DFT results

| Crystal | Space group | System | Method | Density of states N(E) averaged over approximately E_F ± 0.2 eV [states/eV per atom] |
|---|---|---|---|---|
| SnSi3CGe3 | Cm | +1.5% biaxial strain parallel to (010) | DFT (LDA) | 0.194 |